## Mg$_4$NiPd$_2$Ag (R$\bar{3}$m)
PET-OMat-S (machine-learned potential) results
remark: without LO-TO splitting
highest optical phonon frequency at Γ: 282 cm^-1

## Pt$_5$Cu$_7$ (Cmmm)
r²SCAN results
remark: without LO-TO splitting
highest optical phonon frequency at Γ: 221 cm^-1

## AgAu$_2$Sb (Pmmm)
SevenNet-l3i5 (machine-learned potential) results
remark: doubtful: it relaxed to a cell whose proportions differ from the given one's by over 8%; without LO-TO splitting
highest optical phonon frequency at Γ: 130 cm^-1

## WPdNi$_6$ (P4/mmm)
EAM (force field) results
remark: without LO-TO splitting
highest optical phonon frequency at Γ: 295 cm^-1

## BaAuBiS$_3$ (P2$_1$/m)
MACE-MPA-0 (machine-learned potential) results
remark: without LO-TO splitting
highest optical phonon frequency at Γ: 270 cm^-1

## AlB2-type VB2 (P6/mmm), -0.8% biaxial strain in the (0001) plane
LDA results
remark: without LO-TO splitting
highest optical phonon frequency at Γ: 983 cm^-1

## Au5Cu3 (P4/mmm)
HSE results
remark: without LO-TO splitting
highest optical phonon frequency at Γ: 187 cm^-1

## Ba$_2$In$_2$O$_5$ (P2$_1$/c)
SevenNet-l3i5 (machine-learned potential) results
remark: without LO-TO splitting
highest optical phonon frequency at Γ: 777 cm^-1

## MgTi$_4$N$_5$ (Immm)
GGA-PBEsol results
remark: without LO-TO splitting
highest optical phonon frequency at Γ: 618 cm^-1

## TaRuFeIn (F-43m)
MACE-MPA-0 (machine-learned potential) results
remark: without LO-TO splitting
highest optical phonon frequency at Γ: 231 cm^-1

## Co$_3$Pt$_5$ (Pmm2)
SevenNet-0 (machine-learned potential) results
remark: without LO-TO splitting
highest optical phonon frequency at Γ: 232 cm^-1

## UAl$_3$ (Pm$\bar{3}$m), ε_[001] = +0.75%, uniaxial
r²SCAN results
remark: not the ground state; doubtful; without LO-TO splitting
highest optical phonon frequency at Γ: 268 cm^-1

## Mn$_4$Fe$_3$Ni (I4/mmm)
MACE-MPA-0 (machine-learned potential) results
remark: without LO-TO splitting
highest optical phonon frequency at Γ: 251 cm^-1

## ScPt$_5$As (P4/mmm)
PET-OMat-S (machine-learned potential) results
remark: without LO-TO splitting
highest optical phonon frequency at Γ: 255 cm^-1

## W3Ru2Ni (P4/mmm)
HSE03 results
remark: without LO-TO splitting
highest optical phonon frequency at Γ: 219 cm^-1

## Rb$_2$TlAuH$_6$ (Fm$\bar{3}$m)
PET-MAD-S 1.6 (machine-learned potential) results
remark: without LO-TO splitting
highest optical phonon frequency at Γ: 1210 cm^-1